Calculated properties

amorphous In-Ga oxide (In:Ga = 1:2), Ga atom (bonded to 4 O at 1.82 to 1.88 Å), defect-free, quenched sample 7 by LAK on r2SCAN geometries (remark: such values missed their lab check; a learned potential made the glass) -> quadrupole coupling C_Q of ⁷¹Ga -19.5 MHz
one Si atom on freestanding O-doped porous graphene (one C₆ ring removed, O substituting for the 6 rim atoms) by r2SCAN+rVV10 (remark: bonds of the sheet break open; assumes that the spin changes freely) -> zero-point correction to the barrier to pass through the sheet from where it lands -0.03 eV
aqueous-phase deprotonation reaction [Au(C<sub>5</sub>H<sub>7</sub>O<sub>2</sub>)(H<sub>2</sub>O)<sub>3</sub>]²⁺ → [Au(C<sub>5</sub>H<sub>7</sub>O<sub>2</sub>)(OH)(H<sub>2</sub>O)<sub>2</sub>]⁺ + H⁺, ligand, in any protonation state: acetylacetonate by ωB97M-V/SMD//B3LYP-D4 with 12 explicit outer waters plus a DLPNO-CCSD(T) correction found without them (remark: the same calculation in ωB97M-V/SMD missed its lab check; the method's mean absolute error on like measurements is 1.9 log units) -> pKa at 25 °C -2.2
cubic RhSi (space group P2<sub>1</sub>3, cubic), (110) cleavage, B20 prototype by DFT (r2SCAN) (remark: this method missed its lab check; leaves out plastic flow and lattice trapping) -> Griffith mode-I fracture toughness (lowest over the crack front's directions) 0.96 MPa m^0.5, Griffith mode-I fracture toughness (highest over the crack front's directions) 0.97 MPa m^0.5
dissociation of adsorbed Ru(CO)<sub>4</sub> into adsorbed Ru(CO)<sub>3</sub> and CO on Al-terminated RuAl(100) with 13.0 preadsorbed H atoms per nm², lateral cell area: 1.07 nm² by RPBE//rev-vdW-DF2 (remark: the layer rearranges into a higher form than its reference, and a lower one may exist; it may split as it lands; the saddle has no imaginary mode on a rigid slab) -> activation barrier from the adsorbed reactant 0.07 eV
clean Cu(111), surface Cu atom (bonded to 9 Cu, and to B of the adsorbate; level with the adsorbate-free surface's top heavy atom; one of 2 alike) beside the adsorbed product of the step BH3 → BH2* + H*, adsorbed at a surface density of 1.14 × 10¹⁴ per cm² by RPBE ΔSCF on r2SCAN+rVV10 geometries (remark: its lab check passed, but had no case like this; the product may have lower forms) -> core-level Cu 2p3/2 binding energy (from the Fermi level, calibrated to one measured line) 932.83 eV, core-level Cu 2p3/2 binding-energy shift (relative to the substrate's own line) 0.02 eV
antiferrodistortive SrTiO<sub>3</sub>, Ir substitutional on Ti, charge +1, spin 1, about C1 symmetry, nucleus: Ti with 6 O at 1.86 to 2.11 Å, 3.99 Å from the atom with the most spin, mean of 2 alike by DD-PBE0 on HSE06 geometries (remark: not checked against measurements; some of the distortion may be the host's own) -> quadrupole coupling eQVzz/h of ⁴⁷Ti 17.4 MHz
amorphous indium-zinc oxide (1:2 In:Zn), hydroxyl's H at interstitial H (charge +1) by HSE06 on r2SCAN geometries (remark: such values missed their lab check, which had only other elements; a learned potential made the glass; some sites aren't minima in HSE06; some sites include a lasting rearrangement of the glass) -> size of the quadrupole coupling C_Q of ²H (mean over the 9 sites where its O is bonded to 1 In and 2 Zn) 0.258 MHz, size of the quadrupole coupling C_Q of ²H (mean over the 6 sites where its O is bonded to 3 Zn) 0.183 MHz
reaction CH3OH* → CH3* + OH* on Ir(111) precovered with 1.9 hfac per nm², 1.61 nm² cell, hfac: hexafluoroacetylacetonate by rev-vdW-DF2 (remark: not checked against measurements; the layer rearranges into a higher form than its reference, and a lower one may exist) -> reaction energy (each species adsorbed separately) 0.26 eV
clean Ru(0001), ordered monolayer of the carboxylic acid C7HF5O2 (R-COOH → RCOO* + ½ H2, R = pentafluorophenyl), 2-molecule cell, 3.97 molecules/nm² by BEEF-vdW on rev-vdW-DF2 geometries (remark: not checked against measurements) -> reaction energy per molecule (from the uncoated surface and the gas, negative if favourable) -1.55 eV, work function of the uncoated surface 5.23 eV
wurtzite BeO (space group P63mc), interstitial Li, in the lowest form on its migration path by hybrid DFT (HSE06) (remark: not checked against measurements) -> lowest principal value of the elastic dipole (positive if it expands the crystal) (charge +1, Fermi level at the valence band top) 5.9 eV, middle principal value of the elastic dipole (positive if it expands the crystal) (charge +1, Fermi level at the valence band top) 5.9 eV, highest principal value of the elastic dipole (positive if it expands the crystal) (charge +1, Fermi level at the valence band top) 9.5 eV
hydroxylated monoclinic HfO2(-111), with 2.3 terminal OH and 2.3 bridging OH per nm², reaction O-H* + InMe3 → O-InMe2* + CH4 (first ligand exchange), 1.31 nm² cell by r2SCAN+rVV10 -> zero-point correction to the activation barrier (from the adsorbed state) -0.13 eV, zero-point correction to the transition-state energy (relative to the separated reactants) -0.05 eV, zero-point correction to the adsorption energy before reaction 0.08 eV, zero-point correction to the reaction energy (from the separated reactants to the separated products) 0.01 eV
antipolar Pbca polymorph of Hf<sub>0.5</sub>Zr<sub>0.5</sub>O<sub>2</sub> containing 3.12% lanthanum in its cation sublattice and 1.56% fluorine in its anion sublattice, σ = 0, single SQS configuration, Zr<sub>16</sub>Hf<sub>15</sub>LaO<sub>63</sub>F by DFT (PBEsol) (remark: not checked against measurements) -> energy relative to the polar Pca21 phase -13.3 meV per formula unit
bare α-Al2O3(1-102), ordered monolayer of the amine C8H19N (R-NH2 → RNH2*, R = octyl), 2.74 molecules per nm², 2 per cell by rev-vdW-DF2 (remark: this kind of calculation missed its lab check) -> monolayer thickness (from the uncoated surface's top atom to the molecules', not counting H) 6.7 Å
F-terminated Si<sub>0.5</sub>Ge<sub>0.5</sub>(100)-(2×1) surface with one F per dimer atom, etch step F2(g) → F (on a further Ge) + F (on a further Si), with the surface's Si-Ge and Ge-F parted, and Ge-F formed (the first reaction of F2 near the Si-Si back bond of (*Si)SiF3; once the site has reacted with 2 F2), near the site: one Si atom starts bonded to Si at 2.34, Si at 2.36, Si at 2.38, Ge at 2.40 Å, 1.22 nm² cell by r2SCAN+rVV10 (remark: this method missed its lab check on barriers; another bond may react more easily; one random arrangement of the alloy; the saddle may be that of another motion) -> activation barrier (from the adsorbed state) 0.05 eV, transition-state energy (relative to the separated reactants) -0.18 eV, reverse barrier 5.93 eV, overall barrier (largest rise from any state to a later one) 0.05 eV
zincblende InP, O substitutional on P complexed with a Mg substitutional on In, charge 0, C3v symmetry, local vibrational mode: the 2nd highest of 4, 2-fold degenerate, in a phonon gap by HSE06 at r2SCAN's lattice (remark: its lab check passed, but had no case like this) -> harmonic wavenumber (64-site cell, one k-point) 270 cm-1